First-principles data

Q: What does rev-vdW-DF2 give for the decomposition of surface-bound MoO$_2$I$_2$ to surface-bound MoOI$_2$ and O on Mo(321) with 7.2 coadsorbed CH$_3$ per nm² (1.11 nm² cell) (remark: this method missed its lab check on clean surfaces' barriers; the saddle has no imaginary mode on a rigid slab; the layer rearranges into a higher form than its reference, and a lower one may exist; the search may have missed a lower arrangement of the layer)?
A: The apparent activation energy relative to the gas-phase reactant is -3.29 eV and the transition-state destabilisation relative to the clean surface, both energies referenced to the gas (positive = less stable) is 3.58 eV.

Task: estimate the rev-vdW-DF2 result for bond scission in MoCl$_4$* giving MoCl$_3$* + Cl* on Si-terminated tetragonal MoSi$_2$(112) after adsorption of an additional 16.9 Si atoms nm⁻² (1.24 nm² cell) (remark: this method missed its lab check on clean surfaces' barriers; the layer has a lower arrangement that the search missed; the surface itself rearranges; counts from the reactant's rearranged layer; the barrier may be too low, as DFT didn't follow the whole path).
Answer: apparent activation energy relative to the gas-phase reactant -2.62 eV

Q: What does rev-vdW-DF2 give for the elementary step CH$_3$CH$_2$I* → CH$_3$CHI* + H* on F-covered Ir(111) with 11.6 preadsorbed F atoms per nm² (1.03 nm² cell) (remark: this method missed its lab check on clean surfaces' barriers; any barrier to entering the layer is left out)?
A: The apparent activation energy relative to the gas-phase reactant is -1.62 eV.

Task: estimate the r2SCAN+rVV10//rev-vdW-DF2 result for the reaction N2H4* → 2 NH2* on Ru(0001) precovered with 5.9 Cl per nm² (1.02 nm² cell) (remark: the same calculation in rev-vdW-DF2 missed its lab check on clean surfaces' barriers; any barrier to entering the layer is left out).
Answer: apparent activation energy relative to the gas-phase reactant -1.41 eV